Task: estimate the HSE result for Ca₂PtPd in Fm3̄m.
Answer: density of states within about 0.2 eV of the Fermi energy 0.232 states/eV per atom and average v_F 6.987 10⁵ m/s